Computed values

low-density amorphous structure of InGaZnO₄ at 5.24 grams per cubic centimetre, O atom (bonded to 1 In and 2 Ga at 1.85 to 2.17 Å), defect-free, melt-quenched sample 5
functional: r2SCAN
remark: such values missed their lab check; a learned potential made the glass
¹⁷O quadrupolar coupling constant C_Q: 4.05 MHz
electric-field-gradient (EFG) asymmetry η: 0.82